Task: estimate the r2SCAN+rVV10 result for GaS (P6_3/mmc, no. 194) (β-GaS-type phase, tensile loading in the [0001] direction, all other stresses zero) (remark: the structure may change to another form before the highest stress).
Answer: gap between the layers (at 4.4% tensile strain) 3.515 Å, gap between the layers (at 5% tensile strain) 3.564 Å, gap between the layers (at 5.6% tensile strain) 3.610 Å, gap between the layers (at 6.2% tensile strain) 3.658 Å, gap between the layers (at 6.7% tensile strain) 3.694 Å and gap between the layers (at 7.5% tensile strain) 3.753 Å